crystal  symmetry  method  bulk modulus [GPa]
BaFe2SbAs  I4mm  GGA-PBEsol  74
Pt7Co  #225  PET-OMat-S (machine-learned potential)  223
Ba2NF  #166  PET-OMAD-S (machine-learned potential)  44
Rb2AsCl5  #107  PET-MAD-S 1.6 (machine-learned potential)  14
NaLiGa2S4  I-4  PET-OMAD-S (machine-learned potential)  40
AuBa4LiC2O10  #121  GGA-PBEsol  74
GaAu2Sb  R-3m  GGA-PBEsol  98
InGaKCsCl6  #146  GGA-PBEsol  21
Ti2ZrScP2  #107  HSE  146
GaZn2AuBa  #44  MACE-MPA-0 (machine-learned potential)  41
CdZn3S3Se  Pmm2  PBEsol+D3(BJ)-ATM  75
Pt2CuAl  I4/mmm  HSE  210
GaPdLaCa  #216  HSE  56
AlLa3S  #221  HSE  57
Pd4RuCo3Si4  #121  PET-OMat-S (machine-learned potential)  177
CuScBaSe3  #63  GGA-PBEsol  56